Computed values

The reaction [C6H5O]* + Hf(NMe2)4 → NMe2* + [C6H5O]Hf(NMe2)3* (Hf(NMe2)4 = tetrakis(dimethylamido)hafnium) at a full inhibitor layer of phenol (bound by phenol → C6H5O* + ½ H2; 2.7 per nm²) on bare (110) face of tungsten (1.48 nm² cell) was studied in optB88-vdW//r²SCAN+rVV10 (remark: not checked against measurements), where its E(adsorbed products) − E(separated reactants) equals -0.48 eV.

The reaction O-H* + Mo(NtBu)2(NMe2)2 → O-Mo(NtBu)2(NMe2)* + HNMe2 (Mo(NtBu)2(NMe2)2 = bis(tert-butylimido)bis(dimethylamido)molybdenum) on amorphous HfO2 with 6.7 OH per nm² (2.39 nm² cell) was studied in ωB97M-V//r²SCAN+rVV10 (remark: not checked against measurements; one patch of a glass that a learned potential made), where its E(adsorbed products) − E(separated reactants) equals -2.49 eV, its net reaction energy with reactants and products at infinite separation equals -1.40 eV and its gaseous product desorption energy equals 1.09 eV.

The reaction Hf(NMe2)4 → HfC8H24N4(H)* (in which its N bonds to the surface's H, with what it took from the surface in brackets; Hf(NMe2)4 = tetrakis(dimethylamido)hafnium) on H-terminated Ru(0001) with one H atom in every fcc hollow (1.01 nm² cell) was studied in optB88-vdW//r²SCAN+rVV10 (remark: not checked against measurements), where its ΔE, separated reactants → adsorbed products, annealed surface equals -1.60 eV.

The reaction C7H5O2* → C7H5O* + O* at a full inhibitor layer of benzoic acid (bound by PhCOOH → C7H5O2* + ½ H2; 5.6 per nm²) on clean TiN (100) facet (1.78 nm² cell) was studied in optB88-vdW//r²SCAN+rVV10 (remark: r2SCAN+rVV10 missed its lab check on layers' densities and losses; the products may lie far above their lowest places), where its reaction energy with products adsorbed equals 2.30 eV.

Within rev-vdW-DF2//r²SCAN+rVV10, the reaction Ge-H* + MoO2Cl2 → Ge-(MoO2Cl2·H)* on Ge(100)-(2×1), with one H on each dimer atom (1.28 nm² cell) (remark: not checked against measurements) is found to have an E(adsorbed products) − E(separated reactants) of -0.13 eV.

Within r²SCAN+rVV10, the reaction [C4H9S]* + TiI4 → I* + [C4H9S]TiI3 at a full inhibitor layer of butanethiol (bound by BuSH → C4H9S* + ½ H2; 6.1 per nm²), less one molecule per cell, on bare Cu(111) (1.48 nm² cell) (remark: not checked against measurements) is found to have an E(adsorbed products) − E(separated reactants) of -0.84 eV.

Within rev-vdW-DF2//r²SCAN+rVV10, the reaction [C2H5O]* + Hf(NMe2)4 → NMe2* + [C2H5O]Hf(NMe2)3 (Hf(NMe2)4 = tetrakis(dimethylamido)hafnium) at a full inhibitor layer of ethanol (bound by EtOH → C2H5O* + H*; 5.1 per nm²), less one molecule per cell, on bare C54-TiSi2(001) slab (1.57 nm² cell) (remark: not checked against measurements; other bonds change too; the slab has a lower form) is found to have an E(adsorbed products) − E(separated reactants) of 0.83 eV and a net reaction energy with reactants and products at infinite separation of 0.06 eV.

The reaction CoCp(CO)2 → C7H4CoO2* + H* (by C-H scission; CoCp(CO)2 = dicarbonyl(cyclopentadienyl)cobalt) on bare Mo(110) (1.12 nm² cell) was studied in rev-vdW-DF2//r²SCAN+rVV10 (remark: not checked against measurements), where its E(adsorbed products) − E(separated reactants) equals -4.40 eV.